(100) orthorhombic In2GaP3 surface (#44), 8.1-Å-thick slab by PBE (remark: doubtful: it includes the strain energy of another functional's geometry) -> surface energy 0.60 J/m2
(001) monoclinic RuNiGe2 surface (#4), 9.5-Å-thick slab by PBEsol -> surface energy 2.15 J/m2
Cd3In (R-3m), (10-10) surface, 4.8 Å film by PBE -> surface energy 0.39 J/m2
(100) beta-Ga2O3 surface (#12), 12.1-Å-thick slab by PBE+D3 (remark: doubtful: it includes the strain energy of another functional's geometry) -> surface energy 0.75 J/m2